Computed values

HSE06 on r2SCAN geometries run on amorphous 1:4:1 indium-gallium-zinc oxide, Ga atom (bonded to 4 O; 3.39 Å from the defect) at an O vacancy holding one H (charge -1; as H on metal; the missing O was bonded to 1 In and 2 Ga; nearest metals Ga at 1.8 Å, Ga at 2.0 Å, In at 2.5 Å, Zn at 3.3 Å and Ga at 3.4 Å) (remark: such values missed their lab check; a learned potential made the glass; it may ionize in a larger cell; metals trap two of the electrons, and in HSE06 such forms are almost never as stable as charge +1) finished: ⁷¹Ga QCC (C_Q) = 28.0 MHz
LAK on r2SCAN geometries run on gallium zinc oxide (amorphous, 1 Ga per 1 Zn), Ga atom (bonded to 4 O; 3.76 Å from the defect) at interstitial H (charge -1; as a hydroxyl; nearest metals Zn at 2.4 Å, Zn at 2.4 Å, Zn at 2.6 Å, Zn at 2.7 Å and Zn at 3.2 Å) (remark: such values missed their lab check; a learned potential made the glass; metals trap two of the electrons; includes a lasting rearrangement of the glass) finished: ⁷¹Ga QCC (C_Q) = 26.8 MHz
r²SCAN run on gallium zinc oxide (amorphous, 5 Ga per 1 Zn), Ga atom (bonded to 4 O at 1.80 to 1.88 Å) (the lower in coupling of 2 such), non-defective cell, melt-quench realization 7 (remark: such values missed their lab check; a learned potential made the glass) finished: ⁷¹Ga QCC (C_Q) = -16.6 MHz, quadrupolar asymmetry parameter η_Q = 0.54
LAK on r2SCAN geometries run on amorphous In-Ga oxide (In:Ga = 1:5), Ga atom (bonded to 5 O; 2.95 Å from the defect) at an O vacancy with two H 3.9 and 4.1 Å away (charge 0; as two H on metals; the missing O was bonded to 3 Ga; the metals nearest to the vacant site are Ga at 2.1 Å, Ga at 2.1 Å, Ga at 2.8 Å, Ga at 2.9 Å and Ga at 2.9 Å) (remark: such values missed their lab check; a learned potential made the glass; includes a lasting rearrangement of the glass) finished: ⁷¹Ga QCC (C_Q) = 10.6 MHz
r²SCAN run on amorphous In-Ga oxide (In:Ga = 1:2), Ga atom (with a share of the trapped electrons; neighbours O at 1.87, 1.89 and 1.91 Å; nearest metal In at 2.67 Å; 1.78 Å from the defect) at an O vacancy (charge 0; the missing O was bonded to 1 In and 2 Ga; nearest metals In at 1.7 Å, Ga at 1.8 Å, Ga at 2.8 Å, Ga at 3.1 Å and In at 3.3 Å) (remark: such values missed their lab check; a learned potential made the glass; includes a lasting rearrangement of the glass) finished: ⁷¹Ga QCC (C_Q) = -16.3 MHz, quadrupolar asymmetry parameter η_Q = 0.82
HSE06 on r2SCAN geometries run on gallium zinc oxide (amorphous, 2 Ga per 1 Zn), Ga atom (bonded to 4 O; 2.42 Å from the defect) at an O vacancy (charge +2; the missing O was bonded to 2 Ga and 1 Zn; nearest metals Ga at 2.3 Å, Zn at 2.3 Å, Ga at 2.4 Å, Ga at 3.1 Å and Ga at 3.4 Å) (remark: such values missed their lab check; a learned potential made the glass) finished: ⁷¹Ga QCC (C_Q) = 13.4 MHz
r²SCAN run on glassy Ga2O3, Ga atom (bonded to 4 O; 3.56 Å from the defect) at interstitial H (charge +1; as a hydroxyl; nearest metals Ga at 2.4 Å, Ga at 2.5 Å, Ga at 2.8 Å, Ga at 3.0 Å and Ga at 3.1 Å) (remark: such values missed their lab check; a learned potential made the glass; includes a lasting rearrangement of the glass) finished: ⁷¹Ga QCC (C_Q) = 21.8 MHz, quadrupolar asymmetry parameter η_Q = 0.46
HSE06 on r2SCAN geometries run on amorphous In-Ga-Zn oxide (In:Ga:Zn = 2:3:1), Ga atom (bonded to 5 O; 3.91 Å from the defect) (the higher in coupling of 2 such) at an O vacancy holding two H (charge +2; as one H on metal and a hydroxyl; the missing O was bonded to 1 In and 2 Ga; nearest metals Ga at 1.9 Å, In at 2.1 Å, Ga at 2.5 Å, In at 3.1 Å and Ga at 3.5 Å) (remark: such values missed their lab check; a learned potential made the glass) finished: ⁷¹Ga QCC (C_Q) = 19.0 MHz